Simulation summary

LaMnNi4 (Cmmm) by r²SCAN → density 8.03 g/cm³, energy above competing phases 20 meV/atom, cohesive energy 4.55 eV/atom, states at Fermi level 0.62 per eV per atom
FeNiSi (Pnma) by r²SCAN → density 6.93 g/cm³, energy above competing phases 24 meV/atom, cohesive energy 5.02 eV/atom, states at Fermi level 0.33 per eV per atom
LiCoP2O7 (P2_1) by r²SCAN+U → density 3.13 g/cm³, energy above competing phases 6 meV/atom
CsVOF3 (P42_12) by r²SCAN+rVV10 → density 4.51 g/cm³, cohesive energy 4.97 eV/atom
CoNiSi (P6_3/mmc) by r²SCAN → density 7.60 g/cm³, cohesive energy 5.02 eV/atom, states at Fermi level 0.593 per eV per atom
CsTcCl5 (Pmmn) by r²SCAN+rVV10 → density 3.58 g/cm³, energy above competing phases 93 meV/atom, cohesive energy 3.43 eV/atom
IrPt3Zn4 (I4/mmm) by r²SCAN → density 15.50 g/cm³, cohesive energy 4.27 eV/atom, states at Fermi level 0.188 per eV per atom
BiSbCl6 (P2_1) by r²SCAN+D4 → density 4.06 g/cm³, energy above competing phases 11 meV/atom
Ca2P2Se6 (P2_1/c) by r²SCAN+rVV10 → density 4.14 g/cm³, energy above competing phases -94 meV/atom, cohesive energy 3.84 eV/atom
half-Heusler ScNiSb by GGA-PBE → density 6.54 g/cm³, energy above competing phases -239 meV/atom, cohesive energy 4.76 eV/atom
Th4Ni3Ir (Pm), non-spin-polarized by r²SCAN → density 12.23 g/cm³, cohesive energy 6.16 eV/atom, states at Fermi level 0.853 per eV per atom
MgMnFe4O8 (C2/m) by r²SCAN+U → density 4.76 g/cm³, energy above competing phases 14 meV/atom
Cr3Te4 (R-3m) by r²SCAN+rVV10 → density 6.30 g/cm³, energy above competing phases 55 meV/atom, cohesive energy 3.44 eV/atom, states at Fermi level 0.24 per eV per atom
La2CoPtO6 (R-3) by r²SCAN → density 8.38 g/cm³, cohesive energy 5.90 eV/atom
RbNiF4 (P2_1/c) by r²SCAN+U → density 4.29 g/cm³, energy above competing phases 43 meV/atom
wurtzite mercury sulfide by r²SCAN → density 7.38 g/cm³, energy above competing phases 22 meV/atom, states at Fermi level 0.00 per eV per atom; vs observed: HgS (phase not stated): density = 8.1 g/cm³